Simulation summary

When the ligand transfer F* + Al(C2H5)3 → C2H5* + AlF(C2H5)2, which hands C2H5 to a top Al atom (originally bonded to 3 O and 3 F) on fluorinated α-Al2O3(0001), with 15.3 F per nm² (1.37 nm² cell) is calculated with ωB97M-V//r2SCAN+rVV10 (remark: r2SCAN+rVV10 missed its lab check on barriers; a surface atom is also pulled from its site), the E_a from the adsorbed state is 1.45 eV, the apparent activation barrier relative to the separated reactants is 0.83 eV and the reverse activation barrier relative to the adsorbed products is 0.69 eV. We ran r2SCAN+rVV10//rev-vdW-DF2 on the reaction SiCl2SiCl3* → SiCl3* + SiCl2* on Ni/Si-terminated NiSi(010) (axes b < a < c) (remark: the same calculation in rev-vdW-DF2 missed its lab check; the saddle has no imaginary mode on a rigid slab) and found that its activation energy from the adsorbed reactant is 0.41 eV. We ran TASK on interstitial H near the interface of amorphous La2O3 on amorphous SiO2 (5.5 Å into the amorphous La2O3 from interface 1, bonded to 1 La + 1 O at charge +2, bonded to 4 La at charge -1) (remark: one site in one model; a metastable level in HSE06; the glass itself may hold the carrier; includes a wider rearrangement of the stack; the H stays a proton, with its electrons on the stack's own atoms; not converged with the cell's size; its depth differs with its charge; the same calculation in HSE06 missed its lab check) and found that its E(+1/0) − E_V, with E_V of amorphous La₂O₃ is 3.93 eV. When a Pd-for-Zr substitution in monoclinic zirconium(IV) oxide (charge -1, spin 1/2, about C1 symmetry, nucleus: O with 3 Zr at 2.15 to 2.36 Å and 1 Pd at 2.19 Å, 2.19 Å from the atom with the most spin) is calculated with PBEsol on HSE06 geometries, the ¹⁷O Fermi contact term is -12.1 MHz, the A_dip(¹⁷O) (A∥ = A_iso + 2A_dip) is -3.10 MHz, the oxygen-17 quadrupole coupling constant (QCC) is -3.50 MHz and the net spin within the atom's Voronoi cell is 0.017 electrons. When adsorbed SiClF₃ on Co/Si-terminated CoSi₂(110) is calculated with r2SCAN+rVV10//rev-vdW-DF2 (remark: the same calculation in rev-vdW-DF2 missed its lab check), the adsorption energy E_ads (negative = bound) is -0.38 eV and the E_form using HF, SiH₄, HCl and H₂ gases as references is -5.35 eV. We ran HISS on a vacant O site near the interface of the Hf₀.₅Zr₀.₅O₂/SiO₂ stack on the (001) face of Si (0.1 Å into the amorphous Hf0.5Zr0.5O2 from interface 2, the first interface of SiO2 with Hf0.5Zr0.5O2, at a site bonded to 1 Si + 2 Zr, Fermi level at the VBM of Si, against O2 molecules) (remark: one site in one model; the defect moves or rebonds away from this site; includes a wider rearrangement of the stack; a lower state of another sort isn't counted; a lower structure may be missing; not checked against measurements) and found that its formation energy of the defect with charge q = +2 is 3.96 eV. We ran HSE06 on near-interface Si dangling bond (back bonds: 2 Si, 1 O) in HfSiO₄ on Si(001) (0.6 Å into the Si from interface 2, the lower (001) face of Si against HfSiO4, total charge 0, reaction: Si-H + H2O → Si-OH + H2) (remark: one path at one site in one model; not checked against measurements) and found that its ΔE‡ (forward) is 1.66 eV, its reverse barrier is 1.45 eV and its reaction energy, ΔE is 0.21 eV. When an interstitial Ar atom in ordered Mg₀.₂₅Zn₀.₇₅Se [P4̄3m] (chemically ordered alloy, elemental reservoirs (Δμ_i = 0 for all species)) is calculated with r2SCAN with HSE06 band edges (remark: a lower state may be missing; not checked against measurements), the E_form (E_F at midgap) is 3.45 eV and the favoured charge state with the Fermi energy at the middle of the band gap is 0.00 e. When the etch step (*O)2SiF2 + ClF3(g) → (*O)SiF3 + *OClF2 (ClF3 breaking the Si-O back bond; once the site has reacted with 1 HF) on a-SiO₂ with 4.1 F atoms/nm² (Si site with initial bond lengths Si-F 1.56, 1.57 Å and Si-O 1.60, 1.60 Å, breaking the 1.60 Å bond, 1.45 nm² cell) is calculated with r2SCAN+rVV10 (remark: one patch of a glass that a learned potential made; one site of one small amorphous model; the surface is metastable, as it has a lower form), the ZPE correction to the activation energy from the adsorbed state is 0.00 eV, the zero-point vibrational energy (ZPVE) contribution to the transition state energy relative to isolated reactants is 0.02 eV, the ZPE correction to the reactant adsorption energy is 0.02 eV and the ΔZPE of reaction, from isolated reactants to product is 0.02 eV. We ran PBEsol on anatase TiO2 with 4 P for Ti and 1 Ti vacancy in 16 formula units (lowest arrangement found, stress-free, space group P1, the ideal anatase cell's axes a ≤ b, single domain at 0 K and fixed strain) (remark: the same calculation in r2SCAN+rVV10 missed its lab check) and found that its isotropic average of the static dielectric tensor is 22.4, its zero-frequency relative permittivity along a is 35.2, its ε_b(0) is 17.4 and its static permittivity ε_c is 14.6. When a pair made of an interstitial H atom and a W-for-Hf substitution in monoclinic hafnium(IV) oxide [P2₁/c] (spin magnetic moments of 1 and 2 μB in charge states 0 and -1, respectively) is calculated with HISS, the configuration-coordinate difference ΔQ between the q = 0 and q = -1 equilibrium geometries is 3.34 amu^½ Å and the maximum ionic displacement between the 0 and -1 charge states is 0.28 Å. We ran rev-vdW-DF2 on Ru(EtCp)2 adsorbed on Al-terminated RuAl(100) precovered with 6.2 CH3 per nm² (1.61 nm² cell) and found that its shortest C-Al distance (adsorbate C, surface Al) is 2.50 Å, its max. C-C bond length (adsorbate) is 1.53 Å and its maximum Ru–C bond distance in the adsorbate is 2.21 Å. We ran r2SCAN on a single interstitial Ge atom in a-Si₄O₅N₂ (in the +2 charge state, mean over the most stable site of each cell) (remark: this method missed its lab check; a learned potential made the glass) and found that its shortest Ge–X distance (X = any atom) is 1.92 Å. We ran r2SCAN+rVV10 with HSE06 band edges on a Pd-for-In substitution in ordered In₀.₇₅Al₀.₂₅As [P4̄3m] (atomically ordered alloy) and found that its maximum stable charge state is 1 e and its lowest stable charge state is -1 e. When a surface N atom (bonded to 2 Si, and to O of the adsorbate; 0.3 Å above the adsorbate-free surface's top heavy atom) beside reacted O3 (split into OH (with H from the slab, on Si), O (on Si) and O (on N)) on β-Si3N4(0001) with 6.0 Si-H and 6.0 NH per nm² (coverage 0.67 × 10¹⁴ cm⁻²) is calculated with PBEsol ΔSCF on r2SCAN+rVV10 geometries (remark: its lab check passed, but had no case like this; other products may be lower; less sure, as electrons probably drifted into a level that the hole pulls down), the N 1s BE (vs. E_vac of the adsorbate-free surface, one-point calibration to experiment) is 404.11 eV and the N 1s CLS relative to the substrate component is 2.49 eV. We ran LAK with a full core hole on r2SCAN geometries on an O atom (neighbours In at 2.06 Å (which has 5 O), In at 2.11 Å (5 O), In at 2.15 Å (5 O)) in a-In-Ga-O (cation ratio In:Ga = 2:1) (quenched structure 6, no defects, broadening of 1 eV, energy axis shifted so the ZnO peak matches experiment) (remark: not checked against measurements; a learned potential made the glass) and found that its oxygen K-edge photoabsorption cross section at peak 1 of 2 is 1.00 Mb and its peak absorption cross section at the oxygen K edge (2nd peak out of 2) is 0.58 Mb. We ran LDA on the NbOI₂-type ZrOI₂ monolayer (zero-polarization structure, full cell relaxation) (remark: not checked against measurements; it has no polar well) and found that its total energy minus that of the polar form is 0.0 meV per 8-atom cell. We ran r2SCAN on a Zn atom (bonded to 4 O; 2.85 Å from the defect) at interstitial H (charge -1; as H on metal; nearest metals Zn at 1.7 Å, In at 1.9 Å, In at 2.8 Å, Zn at 2.8 Å and Zn at 2.9 Å) in a-In-Zn-O (cation ratio In:Zn = 1:5) (remark: not checked against measurements; a learned potential made the glass; usually not the lowest form at this charge; without the cell's charged background, about 0.2 eV higher per unit of positive charge; with the core hole its sign may differ) and found that its initial-state ΔBE(Zn 1s) vs. the Zn mean in the defect-free film is -0.29 eV and its Zn 1s binding energy shift in the initial-state approximation, relative to the same atom without the defect is -0.13 eV. When SiH₂I₂* dissociation to SiHI₂* + H* on the Ru/Si termination of CsCl-type RuSi(110), Cl-precovered at 7.2 nm⁻² (cell cross-section 0.97 nm^2) is calculated with rev-vdW-DF2 (remark: this method missed its lab check on clean surfaces' barriers; the surface itself rearranges; the layer rearranges into a higher form than its reference, and a lower one may exist; it binds differently on the clean surface; the clean surface's value is doubtful), the change in apparent activation energy relative to the clean surface, both measured from the gas phase is 1.78 eV. When In_Si near the a-SiO₂/a-InGaZnO₄ interface (5.5 Å from interface 1 in a-SiO₂, coordinated by 4 O) is calculated with HSE06 (remark: one site in one model; this method missed its lab check), the vertical trap level E_T − E_V(a-InGaZnO₄) for charge 0 → -1 is 2.93 eV, the relaxation energy after the vertical transition from charge 0 to -1 is 2.00 eV, the vertical trap level E_T − E_V(a-InGaZnO₄) for charge -1 → 0 is 0.09 eV, the relaxation energy after the vertical transition from charge -1 to 0 is 0.84 eV and the configuration-coordinate difference ΔQ between the 0 and -1 charge states is 7.3 amu^½ Å. When an In atom (bonded to 6 O at 2.07 to 2.48 Å) in amorphous indium gallium zinc oxide with an atomic ratio of In:Ga:Zn = 4:1:1 (no defects, quench #5) is calculated with r2SCAN (remark: such values missed their lab check, which had only other elements; a learned potential made the glass), the QCC C_Q for In-115 is -161 MHz and the asymmetry parameter of the nuclear quadrupole interaction is 0.78. When Pd migration by the vacancy mechanism in OsAl [Pm-3m] (on Os's site, paired with a vacancy of Os) is calculated with PBEsol on r2SCAN geometries (remark: the same calculation in r2SCAN missed its lab check; an upper bound), the activation energy of diffusion at a fixed vacancy concentration is 2.93 eV. When an added Cl atom (bonded to 1 Si at 2.04 Å; 2.9 Å into the amorphous Si4O5N2 from the interface) at a Si dangling bond (backed by two N and one O) with added Cl (charge 0; 2.3 Å into the amorphous Si4O5N2 from the interface) in a stack of Si₄O₅N₂ film on the Si(001) substrate is calculated with HSE06 (remark: one small model of the interface), the Cl IAO charge (ground state) is -0.27 e. We ran PBEsol on a single Cr adatom at a B step (with a triangular microfacet) of Ir(111) and found that its energy change for attachment to the step from the lower terrace, relative to the terrace site is -0.784 eV. When the recoil ejection of MoF from the surface of clean Mo(110) + 7.2 F/nm² (MoF kicked as a unit along the outward surface normal, shared ligands included, bound by 10 Mo-Mo, 1 Mo-F and 2 F-Mo bonds, Mo 1.40 Å below the topmost atom, 0.84 nm² supercell, T = 0 K) is calculated with r2SCAN molecular dynamics (remark: not checked against measurements), the estimated outward kinetic energy of the ejected MoF after a recoil of 9.206 eV is 0.07 eV, the estimated outward kinetic energy of the ejected MoF after a recoil of 9.712 eV is 0.54 eV and the estimated outward kinetic energy of the ejected MoF after a recoil of 12.38 eV is 3.23 eV. When a Si atom (bonded to 2 Si at 2.36 to 2.49 Å and 1 Ge at 2.40 Å; 2.0 Å from the defect's centre; 2.1 Å into the Si0.5Ge0.5 from the interface) at a Ge vacancy (charge 0; 3.5 Å into the Si0.5Ge0.5 from the interface) in a stack of pseudomorphic Si₀.₅Ge₀.₅/Si(001) is calculated with PBEsol ΔSCF on HSE06 geometries (remark: atoms' shifts narrowly missed their lab check; one small model of the interface; the frozen core made Si's shifts 12% too large in test molecules), the ΔE_B(Si 2p) with respect to the mean E_B inside the Si₀.₅Ge₀.₅ without the defect is -0.03 eV, the Si 2p ΔBE (initial-state part, ref. mean BE inside Si₀.₅Ge₀.₅ without the defect) is 0.35 eV and the Si 2p final-state shift vs. the average peak position in the interior of the pristine Si₀.₅Ge₀.₅ is -0.38 eV. We ran r2SCAN on a pair made of a F-for-O substitution and an Al-for-Sc substitution in cubic scandium sesquioxide [Ia3̄] (-1 charge state, on the 6-fold coordinated Sc site (Sc–O = 2.12 Å)) (remark: such values missed their lab check, which had only other elements) and found that its initial-state Sc 2p core-level binding-energy shift relative to the perfect crystal (single atom 2.7 Å from the defect center, lower value of the 2 inequivalent sites at that distance) is -0.63 eV, its initial-state ΔE_B(Sc 2p) w.r.t. perfect crystal (one atom at r = 2.7 Å from defect center, higher-valued of 2 site types at this r) is 0.04 eV, its initial-state Sc 2p core-level binding energy shift relative to the pristine crystal for an atom 3.0 Å from the defect center is -0.67 eV, its initial-state Sc 2p core-level binding energy shift relative to the pristine crystal for an atom 3.8 Å from the defect center is -0.17 eV, its initial-state Sc 2p core-level binding energy shift relative to the pristine crystal for an atom 3.9 Å from the defect center is -0.11 eV and its initial-state Sc 2p core-level binding energy shift relative to the pristine crystal for an atom 4.3 Å from the defect center is -0.59 eV. When an individual copper adatom on the surface of monolayer 1T-HfSe₂ is calculated with PBEsol (remark: the same calculation in r2SCAN+rVV10 missed its lab check on metal adatoms), the E_ads (vs. isolated atom, negative = bound) is -3.264 eV. When the reaction RhF6(g) + (CH3)3CNH2(g) → Rh(s) + CH3CCH(g) + HCN(g) + 6 HF(g) is calculated with CCSD(T) with measured sublimation enthalpies, the reaction enthalpy ΔH at T = 298 K is -6.14 eV. We ran HSE06 on r2SCAN geometries on an O atom (bonded to 1 In and 2 Ga; 3.29 Å from the defect) at interstitial H (charge -1; as a hydroxyl; nearest metals Ga at 2.3 Å, Ga at 2.4 Å, Ga at 2.6 Å, Ga at 3.0 Å and In at 3.3 Å) in amorphous In-Ga oxide (In:Ga = 1:2) (remark: such values missed their lab check; a learned potential made the glass; metals trap two of the electrons, and in HSE06 such forms are almost never as stable as charge +1) and found that its ¹⁷O C_Q is 4.77 MHz. When SiH₂I₂* ⟶ SiH₂I* + I* on a 5.9 nm⁻² I-precovered, Si-terminated Mo₃Si(110) surface (cell cross-section 1.35 nm^2) is calculated with RPBE//rev-vdW-DF2 (remark: only an estimate, as no saddle converged; the reactant is unbound in this method, so this means little), the activation energy from the adsorbed reactant is 2.67 eV. When the reaction As (adatom) + P (top layer) → As (top layer) + P (adatom) (an adatom's exchange into the top layer) on clean InP(110) (1.47 nm² cell) is calculated with HSE06-D3(BJ)//r2SCAN+rVV10 (remark: not checked against measurements), the reaction energy ΔE is 0.15 eV.